r2SCAN gives Cs2BrClF8 (Immm) a V_zz at the Cs nucleus of -4.09 ×10²¹ V/m², an EFG asymmetry parameter η at the Cs site of 0.69, a size of the Cs NMR quadrupolar coupling C_Q of 0.339 MHz, a highest NQR transition frequency for Cs of 0.069 MHz, a V_zz at the Br nucleus of -156 ×10²¹ V/m² and an EFG asymmetry parameter η at the Br site of 0.01.